First-principles data

According to DFT-LDA, In2Ga3BN6 in P-6, No. 174 (remark: doubtful: it includes the strain energy of another functional's geometry) has an energy relative to the composition-weighted average of InB2N3 and InGa2N3 in their P63/mcm forms of 98.50 meV per atom.